Q: What does r2SCAN+rVV10 give for bis(acetylacetonato)dioxomolybdenum adsorbed on a full inhibitor layer of aniline (bound by aniline → C6H6N* + ½ H2; 2.7 per nm²) on bare (110) face of tungsten (1.48 nm² of surface per supercell)?
A: The shortest distance from the molecule's O to the surface's W is 1.86 Å, the height of the precursor's Mo above the undisturbed layer's top heavy atom is -1.4 Å and the net Bader charge of the adsorbed molecule is -1.67 e.